Calculated properties

When CsRb3K2F6 (C2/m) is calculated with r2SCAN, the n-type DOS effective mass is 0.49 mₑ, the effective DOS N$_{c}$ (T = 300 K) is 8.6e+18 cm⁻³, the energy separation to the next conduction band is 1.64 eV, the hole mass is 4.6 mₑ, the density-of-states mass m$_{d}$* for holes is 22 mₑ and the 300 K effective density of valence-band states N$_{V}$ is 2.6e+21 cm⁻³.

When VUCr$_{2}$O$_{8}$ (Cmmm) is calculated with r2SCAN+U, the n-type DOS effective mass is 1.1 mₑ, the effective DOS N$_{c}$ (T = 300 K) is 3e+19 cm⁻³, the ΔE to next CB (same spin) is 0.30 eV, the separation between E$_{c}$↑ and E$_{c}$↓ is 0.46 eV, the hole mass is 2.1 mₑ and the density-of-states mass m$_{d}$* for holes is 1.4 mₑ.

When Cr$_{2}$NaRb$_{3}$Cl$_{9}$ (P$\bar{3}$m1) is calculated with r2SCAN+U+rVV10, the n-type DOS effective mass is 0.76 mₑ, the effective DOS N$_{c}$ (T = 300 K) is 1.7e+19 cm⁻³, the ΔE to next CB (same spin) is 0.15 eV, the separation between E$_{c}$↑ and E$_{c}$↓ is 2.19 eV, the hole mass is 2.0 mₑ and the density-of-states mass m$_{d}$* for holes is 1.7 mₑ.

We ran r2SCAN on Pa$_{2}$BiTlO$_{8}$ (I$\bar{4}$) and found that its n-type DOS effective mass is 4.7 mₑ, its effective DOS N$_{c}$ (T = 300 K) is 2.6e+20 cm⁻³, its energy separation to the next conduction band is 0.78 eV, its hole mass is 0.96 mₑ, its density-of-states mass m$_{d}$* for holes is 2.3 mₑ and its 300 K effective density of valence-band states N$_{V}$ is 8.6e+19 cm⁻³.

We ran r2SCAN on Ca$_{3}$Sr$_{2}$P$_{4}$ (P2$_{1}$/c) and found that its n-type DOS effective mass is 6.3 mₑ, its effective DOS N$_{c}$ (T = 300 K) is 3.9e+20 cm⁻³, its energy separation to the next conduction band is 0.00 eV, its hole mass is 1.0 mₑ, its density-of-states mass m$_{d}$* for holes is 1.9 mₑ and its 300 K effective density of valence-band states N$_{V}$ is 6.5e+19 cm⁻³.

When beta-metaboric acid is calculated with r2SCAN+rVV10, the n-type DOS effective mass is 0.57 mₑ, the effective DOS N$_{c}$ (T = 300 K) is 1.1e+19 cm⁻³, the energy separation to the next conduction band is 0.50 eV, the hole mass is 14 mₑ, the density-of-states mass m$_{d}$* for holes is 18 mₑ and the 300 K effective density of valence-band states N$_{V}$ is 1.8e+21 cm⁻³.

When NpAc$_{2}$Rb$_{2}$S$_{6}$ (C2/m) is calculated with r2SCAN+rVV10, the n-type DOS effective mass is 8.5 mₑ, the effective DOS N$_{c}$ (T = 300 K) is 6.2e+20 cm⁻³, the ΔE to next CB (same spin) is 0.00 eV, the separation between E$_{c}$↑ and E$_{c}$↓ is 0.62 eV, the hole mass is 5.8 mₑ and the density-of-states mass m$_{d}$* for holes is 6.1 mₑ.

We ran r2SCAN+U on SrVB$_{2}$O$_{6}$ (P$\bar{1}$) and found that its n-type DOS effective mass is 6.8 mₑ, its effective DOS N$_{c}$ (T = 300 K) is 4.4e+20 cm⁻³, its ΔE to next CB (same spin) is 0.02 eV, its hole mass is 8.0 mₑ, its density-of-states mass m$_{d}$* for holes is 10 mₑ and its 300 K effective density of valence-band states N$_{V}$ is 8.2e+20 cm⁻³.

We ran r2SCAN on CdSe$_{2}$O$_{5}$ (C2/c) and found that its n-type DOS effective mass is 1.9 mₑ, its effective DOS N$_{c}$ (T = 300 K) is 6.7e+19 cm⁻³, its energy separation to the next conduction band is 0.40 eV, its hole mass is 2.6 mₑ, its density-of-states mass m$_{d}$* for holes is 5.3 mₑ and its 300 K effective density of valence-band states N$_{V}$ is 3e+20 cm⁻³.

When Bi$_{2}$Sr$_{2}$Ba$_{2}$O (I4/mmm) is calculated with r2SCAN+rVV10, the n-type DOS effective mass is 0.26 mₑ, the effective DOS N$_{c}$ (T = 300 K) is 3.4e+18 cm⁻³, the energy separation to the next conduction band is 0.96 eV, the hole mass is 0.28 mₑ, the density-of-states mass m$_{d}$* for holes is 0.86 mₑ and the 300 K effective density of valence-band states N$_{V}$ is 2e+19 cm⁻³.

We ran r2SCAN on Cu$_{2}$Zn(PO$_{4}$)(OH)$_{3}$·2H$_{2}$O (P2$_{1}$/c) and found that its n-type DOS effective mass is 7.7 mₑ, its effective DOS N$_{c}$ (T = 300 K) is 5.3e+20 cm⁻³, its ΔE to next CB (same spin) is 0.00 eV, its density-of-states mass m$_{d}$* for holes is 24 mₑ, its 300 K effective density of valence-band states N$_{V}$ is 2.9e+21 cm⁻³ and its VB1–VB2 splitting in the spin channel of the VBM is 0.00 eV.

We ran r2SCAN on CuLa$_{4}$O$_{7}$ (C2/m) and found that its n-type DOS effective mass is 4.3 mₑ, its effective DOS N$_{c}$ (T = 300 K) is 2.2e+20 cm⁻³, its ΔE to next CB (same spin) is 1.84 eV, its hole mass is 0.73 mₑ, its density-of-states mass m$_{d}$* for holes is 2.7 mₑ and its 300 K effective density of valence-band states N$_{V}$ is 1.1e+20 cm⁻³.

We ran r2SCAN+rVV10 on AgK$_{5}$Sb$_{2}$ (R$\bar{3}$m) and found that its n-type DOS effective mass is 0.22 mₑ, its effective DOS N$_{c}$ (T = 300 K) is 2.5e+18 cm⁻³, its energy separation to the next conduction band is 1.51 eV, its hole mass is 2.7 mₑ, its density-of-states mass m$_{d}$* for holes is 7.2 mₑ and its 300 K effective density of valence-band states N$_{V}$ is 4.8e+20 cm⁻³.

When Na3BiPu2Se6 (C2/m) is calculated with r2SCAN+rVV10, the n-type DOS effective mass is 8.3 mₑ, the effective DOS N$_{c}$ (T = 300 K) is 6e+20 cm⁻³, the ΔE to next CB (same spin) is 0.00 eV, the density-of-states mass m$_{d}$* for holes is 19 mₑ, the 300 K effective density of valence-band states N$_{V}$ is 2.1e+21 cm⁻³ and the VB1–VB2 splitting in the spin channel of the VBM is 0.00 eV.

We ran r2SCAN+rVV10 on RbYIn2Cl6 (R3) and found that its n-type DOS effective mass is 3.3 mₑ, its effective DOS N$_{c}$ (T = 300 K) is 1.5e+20 cm⁻³, its energy separation to the next conduction band is 0.26 eV, its hole mass is 3.4 mₑ, its density-of-states mass m$_{d}$* for holes is 3.5 mₑ and its 300 K effective density of valence-band states N$_{V}$ is 1.7e+20 cm⁻³.

When C$_{16}$H$_{24}$B$_{2}$P$_{2}$ (P$\bar{1}$) is calculated with r2SCAN+rVV10, the n-type DOS effective mass is 2.8 mₑ, the effective DOS N$_{c}$ (T = 300 K) is 1.1e+20 cm⁻³, the energy separation to the next conduction band is 0.34 eV, the hole mass is 2.7 mₑ, the density-of-states mass m$_{d}$* for holes is 3.4 mₑ and the 300 K effective density of valence-band states N$_{V}$ is 1.5e+20 cm⁻³.